Formula; Symmetry; Case; Theory; Remark; Result
Ir; Fm-3m; As randomly substituted for Ir, 12.0 defects per 100 lattice sites; DFT-PBEsol; -; "density ρ 20.6 g/cc; ΔV/V0 vs. the defect-free crystal with equal site count (uncertainty ≥ 0.5 percentage points) 1.7 %"
α-AlF3(01-12) + 1 AlF3; -; ligand transfer F* + CCl4 → Cl* + CFCl3, which hands Cl to the added Al atom (originally bonded to 5 F), lateral cell area of 1.92 nm²; ωB97M-V//r2SCAN+rVV10; "not checked against measurements; includes a rearrangement after desorption"; desorption energy (E_des) of the gas-phase product -0.58 eV
SiH(CH3)3* on O-precovered Mo(110), 10.7 O nm⁻²; -; simulation cell of 1.12 nm² in the surface plane; rev-vdW-DF2; the layer has a lower arrangement that the search missed; "closest H(ads)–Mo(surf) contact 1.95 Å; d(C–Si) in the adsorbate 1.86 Å; d(Si–H) in the adsorbate 1.62 Å"
InGaZnO4 in a low-density amorphous state at 4.75 g/cm³; -; "In atom (bonded to 5 O; 3.78 Å from the defect) at interstitial H (charge -1; as a hydroxyl; nearest metals In at 2.5 Å, Zn at 2.7 Å, Zn at 2.7 Å, In at 3.6 Å and Ga at 3.6 Å)"; DFT-r2SCAN; "not checked against measurements; a learned potential made the glass; metals trap two of the electrons, and in HSE06 such forms are almost never as stable as charge +1; without the cell's charged background, about 0.2 eV higher per unit of positive charge; with the core hole its sign may differ"; "initial-state ΔBE(In 1s) vs. the In mean in the defect-free film -0.59 eV; In 1s BE shift (initial state only, same atom, defective minus pristine) -0.17 eV"
NbC; Fm-3m; gold-for-niobium substitution (Au_Nb); RPBE on r2SCAN geometries; "not checked against measurements; the ideal crystal is unstable in this method"; heat of solution of gold (references: bulk Au and bulk Nb) 6.61 eV
a free-standing (201) film of 8 cation layers cut from antipolar orthorhombic (Pbca) HfO2; -; indexed on a 10.0 × 5.2 × 5.0 Å cell, with 3 H2O taken up on each face per 74 Å² cell; r2SCAN+rVV10; "not checked against measurements; sensitive to the arrangement of H; the k-mesh can miss a band edge"; "ionisation energy on the higher-vacuum-level side 7.14 eV; E_vac − E_VBM at the surface with the lower E_vac 6.77 eV; E_vac − E_CBM at the surface with the higher vacuum level 2.40 eV; depth of the conduction band minimum below the lower of the two surface vacuum levels 2.03 eV; calculated E_gap (counting any surface states) 4.74 eV"
O_i near the a-HfO2/a-In2O3 interface; -; 6.9 Å inside a-In2O3 from interface 1, coordinated by 2 O (q = +2) or 4 In (q = -2); HISS; "one site in one model; its depth differs with its charge; the same calculation in HSE06 missed its lab check"; +2/0 trap level above the valence band edge of amorphous In2O3 1.76 eV
MoO2Cl2/TiO2-terminated tetragonal SrTiO3(001) (clean); -; associative (non-dissociative) adsorption at 0.83 nm⁻²; r2SCAN+rVV10; "the real surface's reconstruction is left out; at best metastable, as a reacted form is lower in r2SCAN+rVV10"; "E_def(surface) 1.80 eV; ΔE_def of the adsorbate 2.37 eV; adsorbate-surface interaction energy E_int at the adsorbed geometry -6.88 eV; ΔEc,nl on adsorption (nonlocal dispersion term) -0.42 eV; zero-point energy change upon adsorption (ΔZPE) 0.04 eV; ω_max of the adsorbate (harmonic) 1012 cm⁻¹"